Computed values

Formula  Space group  System  Theory  Result
Cu2PbS2Se2Zn  Fmm2, #42  lattice parameters set to Cu2ZnGeS2Se2 values  PET-OMat-S (machine-learned potential)  lowest optical phonon at the zone centre (negative if imaginary) 46.38 cm⁻¹
MoSi2-type AlAu2  -  under biaxial strain of -1% in the (001) plane  HSE12  lowest optical phonon at the zone centre (negative if imaginary) 88.09 cm⁻¹
CrH6Mg  R-3, #148  -  DFT-PBEsol  lowest optical phonon at the zone centre (negative if imaginary) -694.4 cm⁻¹
Rb2SCl4IBr  I4  on the lattice of K2SCl4IBr  DFT (r2SCAN)  lowest optical phonon at the zone centre (negative if imaginary) 17.65 cm⁻¹; mean electronic relative permittivity 4.223; long-wavelength refractive index (mean over directions) 2.055
MgGa2Se4  I-42m  -  DFT (r2SCAN)  lowest optical phonon at the zone centre (negative if imaginary) 82.92 cm⁻¹; mean lattice thermal conductivity at 300 K 10.91 W/(m K); lattice thermal conductivity across the c axis at 300 K 13.32 W/(m K); lattice thermal conductivity along the c axis at 300 K 6.108 W/(m K); mean lattice thermal conductivity at 300 K with a single isotope of each element 11.35 W/(m K)
Bi2O2Se  I4/mmm, #139  +1.5% shear deformation between [001] and [110]  AM05  lowest optical phonon at the zone centre (negative if imaginary) 50.27 cm⁻¹
ordered Si0.1Ge0.9  I-4m2, #119  uniaxial strain ∥ [110]: -1.6%  DFT (LDA)  lowest optical phonon at the zone centre (negative if imaginary) 64.65 cm⁻¹
AlMgSrZn  F-43m, #216  1.5 GPa  DFT-PBEsol  lowest optical phonon at the zone centre (negative if imaginary) 113.7 cm⁻¹